Calculated properties

compound & symmetry & system & theory & remark & result \\
\hline
BaCuGe$_3$ & I4mm, tetragonal & - & rev-vdW-DF2 & without LO-TO splitting & highest Γ-point phonon frequency 185 cm-1 \\
ordered Sc$_{0.5}$Ga$_{0.5}$N & R$\bar{3}$m, rhombohedral & +1% uniaxial strain along [0001] & WC & - & atomic volume 10 Å³/atom \\
S$_3$Se$_3$TiZr & Pm, monoclinic & - & r²SCAN+D3(BJ)-ATM & - & E$_{form}$ -1.2 eV atom⁻¹ \\
Cd$_4$O$_8$SiSn & P2/m, monoclinic & - & SevenNet-0 (machine-learned potential) & - & Debye temperature from elastic constants 369.0 K \\
Ta2RuRh & Fm-3m & - & GGA-PBEsol & doubtful: the cell is unstable against strain in DFT & elastic stiffness c11 123.0 GPa; elastic stiffness c12 331.1 GPa; elastic stiffness c44 70.66 GPa \\
CuHf$_2$Rh & P4/mmm, tetragonal & - & HISS & - & density of electronic states g(E) within roughly 0.2 eV on either side of the Fermi level 0.691 states/eV per atom; ⟨v$_F$⟩ 4.174 10⁵ m/s \\
As$_2$BaGeO$_8$ & C2/m, monoclinic & -1% biaxial strain in the (001) plane & vdW-DF3-opt2 & - & calculated min. direct gap 3.217 eV \\
BOs & Immm, orthorhombic & - & r2SCAN meta-GGA & - & room-temperature resistivity 9 micro-ohm cm \\